At the DFT (PBE) level, Zn2SnSiO6 in R3 (+2.25% shear strain between [0001] and [1-100]) shows an elastic strain energy of 1.377 meV per atom and a stress in shear of 1.907 GPa.
According to DFT-LDA, Mo4S5Se3 in P3m1, no. 156 has a calculated direct band gap of 0.825 eV.
According to TPSS, CuAlO2 in R3m has an average Fermi velocity of 1.244 10⁵ m/s.
According to DFT (PBE), beta-HGaO2 has a Hill shear modulus of 84.61 GPa, an E_VRH of 207.5 GPa, an isotropic Poisson ratio (VRH) of 0.226, a polycrystalline longitudinal elastic wave velocity v_l of 6.795 km/s and a speed of sound (shear waves, polycrystal) of 4.043 km/s.
At the MACE-MPA-0+D3(BJ) (machine-learned potential) level, RbF in Fm-3m (on the lattice of CsF) shows a bulk modulus K of 9 GPa. Experiment gives unstrained RbF (NaCl structure, Fm-3m) a bulk modulus of 27.72 GPa (298 K, from single-crystal elastic constants).
According to r2SCAN meta-GGA, MgZnF4 in Cmmm, no. 65 (-2.25% biaxial strain in the (001) plane, other dimensions held) has a calculated E_g of 5.89 eV.
At the DFT (PBE) level, AgIn in Pm-3m shows a volume of 21.5 Å³/atom.
At the r2SCAN meta-GGA level, a 2D slab of Ge2SeTe shows a CBM depth below vacuum of 3.57 eV.
At the DFT (PBE) level, VCo2Si6 in P-3m1, no. 164 shows a volume of 13.7 Å³/atom.
At the HSE06 hybrid DFT level, a sheet of InNbN2Br2 shows a calculated direct band gap of 2.220 eV.
At the DFT (PBE) level, La2MnSnO6 in Fm-3m, no. 225 (at 10 GPa) shows a unit-cell parameter a of 7.968 Å, a density ρ of 7.189 g/cc, an average nearest-neighbour interatomic distance of 2.147 Å and a Mn-site bond length averaged over the 6 nearest neighbours of 1.976 Å.
At the r2SCAN meta-GGA level, InAlSb2 in P3m1, no. 156 shows a calculated E_g of 0.73 eV.
At the GFN1-xTB (tight binding) level, β-Si3N4 in P63/m (+3% biaxial strain in the (11-20) plane, other dimensions held) shows a harmonic mean of the directional hole effective masses of 1.761 m_0, an elastic strain energy of 27.60 meV per atom and a mean in-plane stress (negative in compression) of 12.25 GPa.
At the revTPSS level, BVSi2 in R3m (at 2 GPa) shows a DOS within ~0.2 eV of E_F of 0.443 states/eV per atom and an average Fermi velocity of 4.738 10⁵ m/s.
At the PET-OMat-S (machine-learned potential) level, FeIrNi2 in P-3m1, no. 164 shows a Hill shear modulus of 88.82 GPa, an E_VRH of 234.0 GPa, a C11 of 355.0 GPa, a C12 of 162.3 GPa, a C13 of 133.8 GPa and a C33 of 355.0 GPa.
At the DFT (PBE) level, Pt3NiGe2Si2 in Pm, no. 6 (+1.6% biaxial strain in the (010) plane, other dimensions held) shows a calculated E_g of 0.00 eV.
At the DFT (PBE) level, InSc3N4 in Cmmm, no. 65 shows a density ρ of 5.344 g/cc, an average nearest-neighbour interatomic distance of 2.253 Å, a unit-cell parameter a of 6.416 Å, a lattice parameter b of 9.163 Å, a c-axis length of 3.232 Å and an In-site bond length averaged over the 6 nearest neighbours of 2.330 Å.
According to DFT-LDA, Li2CdPb in Fm-3m, no. 225 has a C44 of 42.98 GPa and an isotropic Poisson ratio (VRH) of 0.268.
According to r2SCAN meta-GGA, a 2D slab of Hf2S3Se (remark: doubtful: it includes the strain energy of another functional's geometry) has a formation enthalpy of -1.75 eV atom⁻¹.
According to r2SCAN meta-GGA, BaPt5 in P6/mmm, no. 191 (-0.75% biaxial strain in the (0001) plane) has a volume of 19.2 Å³/atom.
At the PET-OMat-S (machine-learned potential) level, Sc3YN in Pm-3m, no. 221 shows a softest optical mode frequency at q = 0 (negative if unstable) of 155.2 1/cm.
At the DFT (PBEsol) level, 4H-ZnS (-2.25% biaxial strain in the (0001) plane, other dimensions held) shows an average nearest-neighbour interatomic distance of 2.284 Å, a shortest Zn–neighbor distance in the first coordination shell of 2.284 Å and a distance from zinc to the furthest atom in its first coordination sphere of 2.295 Å.
At the PET-MAD-S 1.6+D3(BJ) (machine-learned potential) level, MgGeN2 in P3m1, no. 156 shows a Hill shear modulus of 84.46 GPa, an E_VRH of 211.0 GPa, a C11 of 266.0 GPa, a C12 of 91.29 GPa, a C13 of 57.07 GPa and a C33 of 318.5 GPa.
According to GFN1-xTB (tight binding), TaW2MoS8 in P-6m2 (+0.5% biaxial strain in the (0001) plane) has a volume of 17.3 Å³/atom.